Relaxed structures from a DFT study of interstitial Mg at the perfect screw dislocation in BN (F-43m)

They can include metastable forms and reference structures, such as a clean host or a free molecule. Learned potentials proposed many of the starting structures, and made any amorphous part.

The defect in the dipole's cell (B288MgN288, charge -1, net moment 1 μB), relaxed in r2SCAN:
577
Lattice="13.5706 -12.5353 1.2763 13.1723 12.5353 -1.2763 0 0 10.2107" pbc="T T T"
N 7.911 5.954 -0.552
N 16.786 6.038 -0.363
B 9.396 6.478 -0.433
B 18.267 6.564 -0.439
N 9.408 8.024 -0.387
N 10.885 3.881 -0.343
N 15.319 3.939 -0.288
B 12.359 4.419 -0.306
B 16.79 4.479 -0.346
N 12.355 5.983 -0.32
B 13.826 6.524 -0.302
N 13.82 8.088 -0.27
B 10.872 8.571 -0.294
B 15.286 8.628 -0.27
N 13.873 1.829 -0.178
B 15.332 2.373 -0.221
N 10.879 10.131 -0.197
N 15.267 10.195 -0.189
B 12.316 10.681 -0.137
B 9.503 0.193 -0.002
B 25.091 0.23 0.036
B 2.738 0.291 0.032
N 8.148 -0.386 0.231
B 7.046 0.388 0.248
N 2.706 1.857 0.173
B 4.158 2.403 0.256
N 4.161 3.954 0.345
B 8.08 -1.857 0.469
N 7.131 1.86 0.519
B 22.036 2.338 0.477
N 22.019 3.904 0.509
B 5.643 4.473 0.47
B 20.026 -3.987 0.628
N 20.529 1.882 0.75
B 7.162 6.486 0.672
B 6.575 -3.893 0.761
N 20.167 -2.55 0.845
N 6.57 -2.331 0.81
B 8.656 2.321 0.806
N 8.651 3.876 0.788
B 19.016 4.479 0.798
N 19.015 6.034 0.786
N 5.088 -4.411 0.862
N 17.537 3.957 0.91
B 10.14 4.399 0.885
N 10.138 5.955 0.88
B 11.613 6.494 0.945
B 16.042 6.551 0.938
B 21.568 -1.983 1.018
B 17.541 2.397 0.982
N 13.105 3.907 0.994
B 14.575 4.448 0.983
N 14.57 6.013 0.966
N 11.613 8.054 0.984
N 16.035 8.115 0.968
B 13.075 8.6 1.026
B 3.549 -1.8 1.09
N 21.529 -0.407 1.128
B 20.461 0.447 1.119
N 11.659 1.798 1.069
N 16.084 1.854 1.066
B 13.12 2.34 1.064
N 13.064 10.165 1.11
B 14.512 10.711 1.137
N 19.1 -0.186 1.199
B 11.712 0.225 1.246
B 16.121 0.283 1.194
N 10.284 -0.319 1.325
N 14.671 -0.257 1.254
N 25.852 -0.285 1.27
N 3.495 -0.229 1.26
B 22.898 0.187 1.306
B 0.544 0.261 1.308
B 4.919 0.328 1.339
N 13.254 -2.369 1.438
B 14.721 -1.826 1.387
N 11.862 -10.731 1.484
B 13.318 -10.19 1.48
B 13.268 -3.931 1.528
N 17.739 -2.346 1.518
B 10.292 -1.878 1.508
N 4.905 1.881 1.531
N 13.302 -8.623 1.555
B 14.771 -8.084 1.558
N 14.766 -6.522 1.58
B 11.801 -6.029 1.624
B 16.244 -5.985 1.603
N 11.796 -4.47 1.59
N 16.24 -4.426 1.57
B 17.729 -3.907 1.613
N 22.806 1.778 1.61
B 10.33 -8.117 1.686
N 10.322 -6.557 1.702
N 8.832 -2.417 1.688
B 19.24 -1.965 1.733
B 6.367 2.408 1.719
N 19.224 -6.523 1.778
B 8.827 -3.947 1.763
N 6.394 3.937 1.8
B 7.331 -5.995 1.942
B 21.259 4.442 1.87
N 20.753 -4.536 1.989
N 7.329 -4.439 1.951
N 19.762 3.953 2.031
B 7.899 4.418 1.986
N 7.905 5.96 2.005
B 22.238 -4.003 2.148
B 19.741 2.419 2.103
B 9.394 6.476 2.124
B 18.266 6.561 2.111
B 4.337 -3.89 2.2
N 9.428 1.773 2.23
N 10.886 3.879 2.211
B 12.36 4.418 2.246
B 16.789 4.475 2.203
N 12.356 5.981 2.233
N 16.787 6.036 2.185
B 13.827 6.523 2.25
N 9.399 8.022 2.166
N 22.28 -2.454 2.264
N 4.317 -2.32 2.283
B 5.783 -1.788 2.25
N 18.282 1.88 2.256
B 10.899 2.312 2.279
B 15.331 2.369 2.329
N 15.319 3.936 2.259
N 13.822 8.087 2.283
B 10.868 8.569 2.261
B 15.287 8.628 2.282
B 23.707 -1.889 2.379
B 18.298 0.305 2.428
N 13.871 1.827 2.369
N 10.867 10.129 2.358
N 15.269 10.195 2.364
B 12.312 10.68 2.419
N 1.3 -0.256 2.543
N 23.667 -0.322 2.532
N 5.693 -0.202 2.539
N 16.866 -0.236 2.504
B 9.502 0.192 2.55
B 13.909 0.256 2.497
N 12.465 -0.288 2.552
B 25.09 0.228 2.592
B 2.738 0.291 2.585
N 14.074 -10.706 2.716
B 15.527 -10.162 2.749
N 15.462 -2.345 2.705
B 12.492 -1.855 2.69
B 16.933 -1.812 2.691
N 2.706 1.857 2.727
B 11.097 -10.217 2.834
N 15.516 -8.6 2.827
N 14.01 -4.448 2.818
B 15.484 -3.909 2.804
N 11.038 -2.399 2.782
N 8.147 -0.386 2.783
B 7.045 0.388 2.801
B 4.158 2.403 2.81
N 11.078 -8.645 2.907
B 12.552 -8.111 2.862
B 16.986 -8.061 2.883
N 12.545 -6.547 2.88
N 16.985 -6.507 2.909
B 14.019 -6.01 2.853
B 11.046 -3.954 2.875
N 4.161 3.955 2.898
B 9.573 -6.031 3.023
B 18.472 -5.987 2.996
N 9.572 -4.482 2.996
N 18.471 -4.435 2.978
B 8.079 -1.858 3.02
B 22.02 2.327 3.041
B 5.643 4.475 3.024
N 7.132 1.861 3.072
N 22.011 3.895 3.063
N 8.084 -6.536 3.15
B 19.976 -3.947 3.152
N 19.962 -2.374 3.151
B 7.143 6.521 3.209
B 6.574 -3.895 3.312
N 20.505 1.861 3.304
N 8.65 3.879 3.34
N 19.013 6.037 3.337
N 5.088 -4.413 3.413
N 6.57 -2.332 3.362
B 8.656 2.322 3.359
B 10.14 4.4 3.438
B 19.01 4.483 3.354
N 10.138 5.956 3.431
B 21.472 -1.879 3.467
B 17.527 2.409 3.534
N 13.105 3.906 3.545
N 17.529 3.965 3.459
B 14.575 4.448 3.534
N 14.57 6.012 3.518
B 11.614 6.494 3.497
B 16.042 6.552 3.489
N 11.613 8.054 3.534
N 16.036 8.115 3.519
B 3.55 -1.8 3.642
B 20.411 0.379 3.602
N 11.658 1.797 3.62
N 16.068 1.86 3.614
B 13.119 2.339 3.614
B 13.076 8.599 3.577
N 21.52 -0.396 3.672
B 16.092 0.286 3.745
N 13.065 10.165 3.66
B 14.513 10.711 3.688
N 14.644 -0.257 3.797
N 25.848 -0.287 3.824
N 3.496 -0.228 3.813
N 19.048 -0.201 3.775
B 11.709 0.223 3.795
B 14.677 -1.83 3.931
N 10.282 -0.32 3.876
B 22.871 0.194 3.871
B 0.542 0.26 3.862
B 4.919 0.329 3.892
N 11.861 -10.734 4.039
B 13.316 -10.192 4.034
N 13.226 -2.372 3.982
N 13.3 -8.626 4.108
B 14.769 -8.086 4.112
N 14.761 -6.525 4.133
N 11.788 -4.475 4.141
N 16.223 -4.427 4.124
B 13.254 -3.936 4.078
N 17.662 -2.327 4.057
B 10.289 -1.879 4.058
N 4.906 1.883 4.084
B 10.325 -8.123 4.239
B 11.796 -6.033 4.176
B 16.237 -5.988 4.157
B 17.703 -3.896 4.169
N 8.831 -2.418 4.239
B 19.14 -1.802 4.2
N 22.795 1.778 4.167
N 10.318 -6.562 4.254
N 19.219 -6.514 4.33
B 8.825 -3.948 4.315
B 6.368 2.411 4.272
N 6.394 3.943 4.35
B 21.252 4.443 4.424
B 7.33 -5.995 4.494
N 20.709 -4.458 4.506
N 7.329 -4.439 4.502
B 7.895 4.431 4.53
N 7.899 5.982 4.54
N 19.757 3.958 4.581
B 22.208 -3.968 4.678
B 19.731 2.411 4.663
N 16.785 6.041 4.737
B 9.39 6.49 4.665
B 18.265 6.567 4.663
N 9.395 8.035 4.699
B 4.338 -3.889 4.751
N 22.2 -2.438 4.763
N 4.318 -2.319 4.835
B 5.784 -1.788 4.802
N 9.428 1.774 4.781
N 18.256 1.911 4.795
B 10.899 2.312 4.831
N 10.886 3.88 4.762
N 15.315 3.94 4.811
B 12.361 4.418 4.798
B 16.785 4.483 4.754
N 12.357 5.981 4.785
B 13.827 6.523 4.802
N 13.822 8.087 4.834
B 10.864 8.575 4.803
B 15.287 8.628 4.834
B 23.666 -1.883 4.916
N 13.865 1.828 4.921
B 15.323 2.374 4.879
N 10.864 10.133 4.891
N 15.269 10.195 4.916
N 16.806 -0.217 5.036
B 13.896 0.257 5.047
B 18.25 0.356 4.959
B 12.309 10.682 4.962
N 1.3 -0.256 5.095
N 12.457 -0.288 5.105
N 23.657 -0.323 5.082
N 5.694 -0.201 5.091
B 9.503 0.193 5.102
B 25.082 0.226 5.146
B 2.739 0.292 5.138
N 15.388 -2.345 5.232
B 12.48 -1.856 5.243
B 16.829 -1.814 5.208
N 14.072 -10.707 5.27
B 15.526 -10.162 5.302
N 11.032 -2.4 5.336
N 8.148 -0.385 5.336
N 2.706 1.858 5.279
B 11.087 -10.219 5.389
N 15.515 -8.6 5.38
B 12.548 -8.114 5.415
B 16.985 -8.059 5.436
N 12.539 -6.551 5.433
B 14.012 -6.014 5.406
N 13.994 -4.454 5.37
B 11.043 -3.955 5.429
B 15.454 -3.911 5.352
B 7.046 0.39 5.353
B 4.159 2.405 5.363
N 11.074 -8.647 5.46
N 16.981 -6.504 5.462
B 18.466 -5.975 5.549
N 9.57 -4.483 5.548
N 18.449 -4.42 5.521
N 4.162 3.958 5.45
B 9.571 -6.032 5.576
B 8.08 -1.857 5.574
N 7.132 1.863 5.623
B 21.992 2.333 5.607
N 22.008 3.904 5.617
B 5.644 4.482 5.575
N 8.082 -6.534 5.702
B 19.931 -3.878 5.697
N 19.883 -2.317 5.67
B 7.147 6.536 5.75
B 6.575 -3.893 5.865
N 6.571 -2.331 5.914
N 20.484 1.895 5.871
B 8.656 2.326 5.908
N 8.65 3.884 5.887
B 19.007 4.499 5.903
N 19.012 6.046 5.888
N 5.088 -4.409 5.965
B 21.406 -1.86 5.981
N 17.524 3.98 6.011
B 10.139 4.405 5.987
N 10.136 5.962 5.978
B 11.612 6.498 6.046
B 16.042 6.553 6.043
B 17.518 2.43 6.08
N 13.105 3.908 6.099
B 14.574 4.45 6.087
N 14.57 6.013 6.071
N 11.611 8.058 6.082
N 16.036 8.116 6.073
B 13.074 8.601 6.127
B 3.551 -1.799 6.194
N 21.499 -0.398 6.158
N 18.919 -0.12 6.22
N 11.658 1.797 6.174
N 16.059 1.871 6.167
B 13.118 2.341 6.168
N 13.062 10.165 6.209
B 14.511 10.711 6.239
B 16.069 0.298 6.286
B 20.352 0.398 6.333
N 10.283 -0.319 6.431
N 14.63 -0.254 6.352
N 25.848 -0.287 6.373
N 3.496 -0.228 6.366
B 11.709 0.225 6.35
B 22.849 0.184 6.418
B 0.542 0.261 6.413
B 4.92 0.33 6.444
N 13.217 -2.372 6.54
N 17.493 -2.323 6.487
B 14.656 -1.827 6.483
N 11.855 -10.736 6.592
B 13.313 -10.193 6.587
B 13.249 -3.937 6.634
B 10.291 -1.878 6.614
B 18.86 -1.643 6.593
N 4.906 1.884 6.636
N 13.298 -8.627 6.661
B 14.767 -8.086 6.665
N 14.758 -6.527 6.686
B 11.794 -6.033 6.73
B 16.232 -5.986 6.71
N 11.786 -4.474 6.696
N 16.206 -4.431 6.674
B 17.668 -3.872 6.688
N 22.785 1.784 6.723
B 10.321 -8.122 6.792
N 10.317 -6.56 6.808
N 8.832 -2.416 6.794
B 6.368 2.413 6.823
N 19.221 -6.505 6.876
B 8.827 -3.946 6.868
N 6.394 3.944 6.9
B 7.33 -5.989 7.046
N 20.727 -4.454 7.049
B 21.255 4.459 6.975
N 7.33 -4.435 7.055
N 19.753 3.991 7.132
B 7.897 4.431 7.078
N 7.906 5.974 7.091
B 22.218 -3.962 7.213
B 19.746 2.465 7.181
B 9.392 6.491 7.216
B 18.266 6.567 7.218
B 4.338 -3.888 7.305
N 22.248 -2.437 7.29
N 9.428 1.775 7.334
N 18.252 1.942 7.343
N 10.885 3.882 7.314
B 16.787 4.485 7.311
N 12.355 5.983 7.337
N 16.786 6.042 7.293
N 9.402 8.037 7.254
N 4.318 -2.319 7.388
B 23.684 -1.88 7.449
B 5.784 -1.787 7.356
B 10.899 2.314 7.384
B 15.325 2.377 7.434
N 15.317 3.942 7.368
B 12.36 4.42 7.351
B 13.826 6.524 7.355
N 13.82 8.088 7.387
B 10.866 8.577 7.355
B 15.286 8.629 7.387
N 10.869 10.134 7.446
B 18.215 0.397 7.456
N 13.868 1.83 7.479
N 15.268 10.195 7.469
B 12.31 10.682 7.514
N 1.299 -0.256 7.647
N 23.663 -0.317 7.63
N 5.694 -0.201 7.643
N 16.794 -0.203 7.587
B 13.9 0.26 7.605
B 16.815 -1.802 7.733
N 12.462 -0.287 7.665
B 9.504 0.194 7.656
B 25.082 0.228 7.692
B 2.738 0.292 7.69
N 14.072 -10.706 7.821
N 15.389 -2.34 7.799
B 12.487 -1.854 7.803
N 2.706 1.858 7.831
B 11.083 -10.218 7.94
B 15.527 -10.161 7.854
N 15.517 -8.598 7.932
N 13.998 -4.451 7.925
B 15.461 -3.908 7.909
N 11.038 -2.397 7.894
N 8.149 -0.385 7.889
B 7.047 0.39 7.905
B 4.158 2.405 7.914
N 11.074 -8.644 8.012
B 12.548 -8.112 7.968
B 16.988 -8.055 7.988
N 12.541 -6.549 7.986
N 16.988 -6.497 8.012
B 14.014 -6.012 7.959
B 11.046 -3.953 7.984
N 4.162 3.957 8.002
B 9.574 -6.026 8.129
B 18.477 -5.96 8.094
N 9.573 -4.479 8.102
N 18.481 -4.401 8.066
B 8.081 -1.856 8.127
B 22.019 2.357 8.142
B 5.644 4.479 8.126
B 18.971 -1.686 8.238
B 20.452 0.433 8.233
N 7.132 1.862 8.175
N 22.019 3.919 8.167
N 8.085 -6.524 8.255
B 20.02 -3.912 8.303
B 7.166 6.499 8.318
B 6.575 -3.892 8.419
N 20.516 1.938 8.384
N 8.651 3.88 8.441
N 19.014 6.044 8.447
N 5.089 -4.409 8.519
N 20.169 -2.472 8.505
N 6.572 -2.331 8.468
B 21.541 -1.913 8.524
B 8.656 2.325 8.46
B 10.139 4.403 8.54
B 19.013 4.494 8.46
N 10.137 5.96 8.533
B 17.531 2.424 8.631
N 17.53 3.975 8.573
B 14.575 4.45 8.642
N 14.569 6.014 8.625
B 11.611 6.498 8.6
B 16.042 6.553 8.597
N 11.612 8.057 8.637
N 16.035 8.116 8.626
B 3.55 -1.8 8.747
N 19.012 -0.113 8.679
N 11.66 1.798 8.728
N 16.073 1.868 8.728
B 13.12 2.342 8.723
N 13.105 3.908 8.653
B 13.074 8.601 8.681
N 21.529 -0.387 8.75
B 16.091 0.299 8.84
N 13.063 10.166 8.764
B 14.511 10.711 8.793
N 14.653 -0.252 8.919
N 25.848 -0.285 8.926
N 3.495 -0.228 8.918
B 11.712 0.226 8.906
N 17.65 -2.3 9.016
B 14.69 -1.823 9.05
N 10.285 -0.318 8.985
B 22.866 0.192 8.977
B 0.542 0.261 8.965
B 4.919 0.329 8.997
N 11.856 -10.732 9.142
B 13.314 -10.19 9.138
N 13.239 -2.368 9.105
N 13.3 -8.624 9.213
B 14.771 -8.083 9.217
N 14.765 -6.52 9.238
N 16.235 -4.417 9.223
B 13.262 -3.932 9.191
B 17.723 -3.857 9.231
B 10.294 -1.877 9.169
N 4.905 1.882 9.189
B 10.328 -8.113 9.344
B 11.8 -6.029 9.283
B 16.245 -5.978 9.26
N 11.793 -4.47 9.25
N 8.834 -2.416 9.347
N 22.796 1.792 9.273
N 10.323 -6.553 9.36
N 19.227 -6.513 9.43
B 8.828 -3.945 9.422
B 6.367 2.41 9.375
N 6.394 3.938 9.455
B 21.261 4.45 9.527
B 7.331 -5.989 9.601
N 20.768 -4.526 9.635
N 7.33 -4.435 9.609
B 7.901 4.419 9.639
B 19.772 2.405 9.727
N 19.766 3.956 9.687
B 22.24 -3.981 9.789
B 4.337 -3.889 9.858
N 22.292 -2.441 9.903
N 4.317 -2.319 9.941
B 5.783 -1.787 9.909
Mg 20.126 -1.112 9.905
N 9.428 1.774 9.887
N 18.292 1.891 9.898
B 10.899 2.313 9.937
B 23.704 -1.888 10.024
B 18.288 0.354 10.01
N 1.3 -0.256 10.199
N 12.469 -0.286 10.218
N 23.67 -0.317 10.191
N 5.693 -0.202 10.197
N 16.88 -0.221 10.151
B 13.912 0.259 10.162
B 16.975 -1.784 10.281
N 14.073 -10.705 10.373
B 15.527 -10.161 10.406
N 11.042 -2.397 10.446
N 15.487 -2.336 10.361
B 12.497 -1.853 10.358
B 11.091 -10.214 10.491
N 15.517 -8.598 10.484
B 12.553 -8.108 10.52
B 16.988 -8.057 10.539
N 12.547 -6.544 10.539
B 14.023 -6.006 10.511
N 14.016 -4.443 10.477
B 11.05 -3.952 10.537
B 15.497 -3.902 10.461
N 11.079 -8.64 10.564
N 16.99 -6.502 10.565
B 18.478 -5.974 10.646
N 18.491 -4.421 10.629
B 9.575 -6.027 10.682
N 9.574 -4.479 10.655
N 8.085 -6.53 10.809
